First-principles data

DFT-LDA run on wurtzite GaN with Gd on 33.3% of the cation sites, (0001) film at -3% biaxial strain, one quasi-random Ga32Gd16N48 cell (remark: not checked against measurements) finished: kt² = 1.5 %
DFT-LDA run on arsenic-substituted AlN in the wurtzite structure at an anion-site concentration of 8.33%, stress-free, Al48N44As4 cell (remark: the same calculation in r2SCAN+rVV10 missed its lab check) finished: kt² = 6.0 %
r2SCAN+rVV10 run on wurtzite-structure AlN with 45.8% of its cation sites occupied by Sc, stress-free, one quasi-random Al26Sc22N48 cell (remark: this method missed its lab check; functionals disagree widely) finished: kt² = 36.8 %
DFT-LDA run on wurtzite AlN alloyed with Li and Hf at 8.33% and 16.7% of the cation sites, respectively, stress-free, one quasi-random Al36Hf8Li4N48 cell (remark: the same calculation in r2SCAN+rVV10 missed its lab check) finished: kt² = 22.4 %
HSE06 hybrid DFT run on wurtzite AlN alloyed with Be and Ge at 8.33% and 8.33% of the cation sites, respectively, stress-free, one quasi-random Al40Be4Ge4N48 cell (remark: the same calculation in r2SCAN+rVV10 missed its lab check) finished: kt² = 5.9 %
r2SCAN+rVV10 run on wurtzite-structure AlN with 50% of its cation sites occupied by Er, stress-free, one quasi-random Al24Er24N48 cell (remark: this method missed its lab check) finished: kt² = 23.2 %
r2SCAN+rVV10 run on wurtzite AlN with Mg on 8.33% of the cation sites and Ti on 8.33% of the cation sites, (0001) film at -1% biaxial strain, one quasi-random Al40Mg4Ti4N48 cell (remark: this method missed its lab check) finished: kt² = 7.4 %
r2SCAN meta-GGA run on wurtzite ZnO alloyed with Na and Y at 8.33% and 8.33% of the cation sites, respectively, stress-free, one quasi-random Zn40Na4Y4O48 cell (remark: not checked against measurements) finished: kt² = 12.8 %
r2SCAN meta-GGA run on wurtzite-structure GaN with 41.7% of its cation sites occupied by Sc, (0001) film at +2% biaxial strain, one quasi-random Ga28Sc20N48 cell (remark: not checked against measurements) finished: kt² = 25.2 %
DFT (PBEsol) run on wurtzite Al0.67Sc0.33N alloyed with Mg and Si at 8.33% and 8.33% of the cation sites, respectively, stress-free, one quasi-random Al24Sc16Si4Mg4N48 cell (remark: the same calculation in r2SCAN+rVV10 missed its lab check) finished: kt² = 27.3 %
r2SCAN meta-GGA run on wurtzite AlN alloyed with Ca and Zr at 8.33% and 8.33% of the cation sites, respectively, (0001) film at 0% biaxial strain, one quasi-random Al40Ca4Zr4N48 cell (remark: the same calculation in r2SCAN+rVV10 missed its lab check) finished: kt² = 8.9 %
r2SCAN meta-GGA run on wurtzite Ga0.75Sc0.25N with Lu on 12.5% of the cation sites, stress-free, one quasi-random Ga30Sc12Lu6N48 cell (remark: not checked against measurements) finished: kt² = 14.7 %
DFT (PBEsol) run on wurtzite Al0.67Sc0.33N with 4.17% Ca on the cation sublattice and 4.17% O on the anion sublattice, stress-free, one quasi-random Al30Sc16Ca2N46O2 cell (remark: the same calculation in r2SCAN+rVV10 missed its lab check) finished: kt² = 30.1 %
r2SCAN+rVV10 run on wurtzite Al0.67Sc0.33N with 4.17% Mg on the cation sublattice and 4.17% O on the anion sublattice, stress-free, one quasi-random Al30Sc16Mg2N46O2 cell (remark: this method missed its lab check) finished: kt² = 26.5 %
HSE06 hybrid DFT run on wurtzite Al0.75Sc0.25N alloyed with Ca and Hf at 4.17% and 4.17% of the cation sites, respectively, stress-free, one quasi-random Al32Sc12Hf2Ca2N48 cell (remark: the same calculation in r2SCAN+rVV10 missed its lab check) finished: kt² = 17.4 %
DFT-LDA run on wurtzite ZnO with Y on 8.33% of the cation sites and compensating vacancies on 4.17% of the cation sites, stress-free, one quasi-random Zn42Y4O48 cell (remark: not checked against measurements; functionals disagree widely) finished: kt² = 5.8 %